Calculated properties

Formula, Space group, Case, Theory, Remark, Result
monoclinic ZrO2, P21/c, F on O's site next to interstitial F, HSE06, F_O–F_i can rearrange into a lower defect; F_i can rearrange into a lower defect, binding energy for (F_O-Fᵢ)[0] from F_O[+] + Fᵢ[-] (energy cost of separating the pair) 0.66 eV; binding energy for (F_O-Fᵢ)[-] from F_O[0] + Fᵢ[-] (energy cost of separating the pair) 0.61 eV
o-HfO₂, "Pca2₁, #29", vacancy–Ti defect pair (VHf–TiHf), PBE0, Ti_Hf–v_Hf can rearrange into a lower defect; v_Hf can rearrange into a lower defect, binding energy for (Ti_Hf-V_Hf)[2-] from Ti_Hf[0] + V_Hf[2-] (energy cost of separating the pair) 0.52 eV
beta-Ga₂O₃, "C2/m, #12", Li–Fe defect pair (LiGa–FeGa), HSE06, -, binding energy for (Fe_Ga-Li_Ga)[2+] from Fe_Ga[+] + Li_Ga[+] (energy cost of separating the pair) 0.06 eV; binding energy for (Fe_Ga-Li_Ga)[+] from Fe_Ga[0] + Li_Ga[+] (energy cost of separating the pair) 0.28 eV; binding energy for (Fe_Ga-Li_Ga)[0] from Fe_Ga[0] + Li_Ga[0] (energy cost of separating the pair) 0.24 eV; binding energy for (Fe_Ga-Li_Ga)[-] from Fe_Ga[0] + Li_Ga[-] (energy cost of separating the pair) 0.28 eV; binding energy for (Fe_Ga-Li_Ga)[2-] from Fe_Ga[0] + Li_Ga[2-] (energy cost of separating the pair) 0.09 eV
α-Al₂O₃, -, vacancy–Mg defect pair (VAl–MgAl), PBE0, Mg_Al–v_Al(+2) can rearrange into a lower defect; the host may rearrange around Mg_Al–v_Al(+2); Mg_Al–v_Al can rearrange into a lower defect; v_Al(+2) can rearrange into a lower defect; the host may rearrange around v_Al(+2); v_Al can rearrange into a lower defect, binding energy for (Mg_Al-V_Al)[2+] from Mg_Al[0] + V_Al[2+] (energy cost of separating the pair) 0.85 eV
α-quartz SiO2, P3221, S on O's site next to interstitial Li, PBE0, S_O–Li_i(+1) is lower with its parts further apart, binding energy for (S_O-Liᵢ)[+] from S_O[0] + Liᵢ[+] (energy cost of separating the pair) -0.51 eV